Calculated properties

Calculations on anatase TiO2 with 4 Zn for Ti and 8 Sb for Ti in 12 formula units (lowest arrangement found, stress-free, space group Cm, the ideal anatase cell's axes a ≤ b) with LDA (remark: not checked against measurements) yield a unit-cell edge length a of 3.905 Å, a unit-cell dimension b of 3.922 Å, a lattice constant c of 9.804 Å, a V_cell/Z of 37.55 Å^3 and a largest absolute difference between a cell angle and 90° of 0.2 degrees.
Calculations on TS3 for Si–O bond cleavage in SiF3-OSi(OH)3 (SiO2 cluster model) by aqueous HF2⁻ (2 further explicit waters, etchant at 1 mol/L, associative path; at this point: H transfer) with B3LYP-D4/C-PCM yield a length of the Si–O bond to the leaving group of 1.845 Å and an abs(ν_imag) of 348 cm⁻¹.
Calculations on the ligand transfer F* + SiCl(CH3)3 → Cl* + SiF(CH3)3, which hands Cl to a top Li atom (originally bonded to 5 F) on LiF (100) surface (1.18 nm² cell) with ωB97M-V//r2SCAN+rVV10 (remark: not checked against measurements) yield an E_ads before reaction (negative = bound) of -0.35 eV, a ΔE from separated reactants to adsorbed products, prior to desorption of 0.43 eV and an energy of reaction from isolated reactants to desorbed products, with the surface in its most stable structure found of -0.13 eV.
With r2SCAN+rVV10//rev-vdW-DF2, we obtain for TiBr4 adsorbed on Al-terminated Al3Ti(110) precovered with 5.7 C2H5 per nm² (1.4 nm² cell) (remark: the same calculation in rev-vdW-DF2 missed its lab check on clean surfaces) a ΔE_ads (negative for stable adsorption) of -0.42 eV.
With rev-vdW-DF2, we obtain for Sc(cyclo[C(CH2)CHCHCHCH])(MeCp)2 adsorbed on Sc/Si-terminated ScSi(010) (axes c < a < b) (remark: an adsorbate's ring lies on the surface, and has nearly left its metal) a longest carbon-carbon bond length in the adsorbate of 1.51 Å.
With r2SCAN, we obtain for BAs (space group F-43m) doped with Mg to 2.3×10²¹ cm⁻³ (6.25% substitution of B) (periodic array of neutral dopants, at the undoped r2SCAN lattice, no spin-orbit coupling) (remark: not checked against measurements) an E_VBM − EF (pristine host, rigid bands, equal hole concentration) of 0.596 eV and a density of states at the Fermi energy for a rigid-band model of the pristine host with equal hole density of 6.4e+21 per eV per cm³.
Calculations on amorphous indium magnesium oxide (In:Mg = 5:1 in atomic ratio) with interstitial hydrogen (145-atom sample no. 3, Fermi level at the conduction band minimum, against ½H2) with r2SCAN (remark: a learned potential made the glass; the activation energy is too high, to judge by measurements on In-Ga-Zn oxides) yield an E_f + Em (lowest formation energy, long-range migration barrier), q = +1 of -0.18 eV.
Calculations on gaseous BF2(OH2) (name: aquadifluoroboron) with binary-encounter-Bethe (BEB) theory on G0W0 levels//ωB97X-D3(BJ) (remark: not checked against measurements) yield a total electron-impact ionization cross section at 70 eV of 6.37 Å², a total electron-impact ionization cross section at 100 eV of 6.65 Å², a total electron-impact ionization cross section at 200 eV of 5.88 Å², a total electron-impact ionization cross section at 500 eV of 3.79 Å² and a total electron-impact ionization cross section at 1000 eV of 2.39 Å².